Computed values

Compound	Theory	Remark	Adatom–As bond length (shortest) at the lowest-barrier diffusion transition state [Å]	Adatom z coordinate at the saddle point of the easiest hop, with the clean surface's topmost atom at z = 0 [Å]	Bader charge at the saddle point of the lowest-barrier hop [e]	abs(μ_spin) on the adatom (Hirshfeld, easiest-hop saddle) [μ_B]
a single Ru adatom on bare InAs(110)	r2SCAN+rVV10	functionals disagree on its spin	2.30	1.61	-0.02	1.82